Within r²SCAN+rVV10, LuHfH4 in P4/mmm is found to have a theoretical electronic band gap of 0.0 eV. Ge$_{2}$Ir$_{2}$Lu in I4/mmm was studied in r²SCAN+rVV10, where its theoretical electronic band gap equals 0.0 eV. ScO in Fm-3m (no spin) was studied in r²SCAN, where its theoretical electronic band gap equals 0.0 eV. F$_{6}$GaMgRb in F$\bar{4}$3m was studied in HSE, where its theoretical electronic band gap equals 8.4 eV. Within GGA-PBE, CsLiIr4Si4 in P4/mmm is found to have a theoretical electronic band gap of 0.0 eV. F$_{4}$HfTe$_{2}$Th in P4mm was studied in r²SCAN+D4, where its theoretical electronic band gap equals 1.6 eV. Within r²SCAN, Cs$_{5}$GdO$_{4}$ in Cmc2$_{1}$ is found to have a theoretical electronic band gap of 2.0 eV. Within HSE, Cl$_{2}$InTl in Fm$\bar{3}$m is found to have a theoretical electronic band gap of 2.1 eV. Within HSE, LiRhSe2 in R-3m is found to have a theoretical electronic band gap of 1.5 eV. Within HSE, rhombohedral lanthanum oxyfluoride is found to have a theoretical electronic band gap of 5.8 eV. CeRuSn in Pnma was studied in r²SCAN, where its theoretical electronic band gap equals 0.0 eV. Within r²SCAN, BNNi in P$\bar{3}$m1 is found to have a theoretical electronic band gap of 0.0 eV. LuNi2Si2 in I4/mmm was studied in r²SCAN, where its theoretical electronic band gap equals 0.0 eV. Within HSE, Ga$_{2}$N$_{4}$ZnZr in P3m1 is found to have a theoretical electronic band gap of 2.9 eV. Rh2BeH2 in I4/mmm was studied in GGA-PBE, where its theoretical electronic band gap equals 0.0 eV. Within HSE, BaLi$_{2}$S$_{4}$Sn in I$\bar{4}$2m is found to have a theoretical electronic band gap of 3.6 eV. In experiments on it, the band gap is 3.07 eV (tetragonal).